Simulation summary

formula & space group & method & result \\
\hline
tetragonal NbPd$_{6}$Te & No. 123 & r2SCAN & interband ε2 (3 eV) 20; interband ε2 (5 eV) 7.7 \\
monoclinic HfNa$_{2}$SSe$_{2}$ & No. 12 & r2SCAN & r2SCAN gap without the coupling 2.01 eV \\
Sc4Co3Au & P4/mmm & r2SCAN & plasma frequency 4.42 eV; rms Fermi velocity 5.65 ×10⁵ m/s; resistivity times mean free path 15.7 ×10⁻¹⁶ Ω m²; lowest plasma frequency 4.40 eV; highest plasma frequency 4.47 eV; resistivity times mean free path along best axis 15.1 ×10⁻¹⁶ Ω m² \\
RbTl2PaCl8 & P2/m & r2SCAN+rVV10 & distance to the next valence band 0.21 eV \\
trigonal MnO$_{6}$PtTe & No. 163 & r2SCAN+U & elastic constant (C11) 301 GPa; elastic constant (C12) 134 GPa; elastic constant (C13) 80.4 GPa; elastic constant (C33) 138 GPa; elastic constant (C44) 50.1 GPa; elastic constant (C15) -7.6 GPa \\
cubic O$_{6}$PdSr$_{2}$Y & No. 225 & r2SCAN & electrons per atom (filled shells, Y 4d) 1.4; band centre from the Fermi level (filled shells, Y 4d) -2.55 eV; electrons per atom (filled shells, Pd 4d) 7.5; band centre from the Fermi level (filled shells, Pd 4d) -4.37 eV; electrons per atom (filled shells, O 2p) 5.0; band centre from the Fermi level (filled shells, O 2p) -1.94 eV \\
tetragonal K$_{2}$MgSe$_{4}$Sn & No. 121 & r2SCAN+rVV10 & calculated least direct gap 2.51 eV; calculated band gap with spin-orbit coupling 2.38 eV \\
trigonal Ge$_{2}$LaMgZn$_{2}$ & No. 164 & r2SCAN & unscreened plasma energy of free electrons 5.21 eV; least unscreened plasma energy over polarisations 3.36 eV; lowest plasmon 13.87 eV; sunlight absorbed by an opaque piece 42 %; daylight through a 10 nm film 23 %; width of hyperbolic range 0.00 eV \\
monoclinic AlHf$_{4}$Sc & No. 12 & r2SCAN & states at the Fermi level per eV per atom of its element (Sc 3d) 0.57; states at the Fermi level per eV per atom of its element (Hf 5d) 0.76; states at the Fermi level per eV per atom of its element (Al 3p) 0.24 \\
CaRhGeSi2 & I4mm & r2SCAN & reflectance (450 nm) 51 %; reflectance (550 nm) 52 %; reflectance (633 nm) 61 %; reflectance (650 nm) 62 % \\
orthorhombic La$_{3}$SbSe$_{2}$ & No. 71 & r2SCAN+rVV10 & elastic constant (C44) 20.2 GPa; elastic constant (C55) 75.6 GPa; elastic constant (C66) 21.4 GPa \\
tetragonal CrO$_{6}$PtSn & No. 102 & r2SCAN & effective density of valence states at 300 K 2.3e+20 per cm³; distance to the next valence band of its spin 0.00 eV; distance to the valence top of the other spin 0.32 eV \\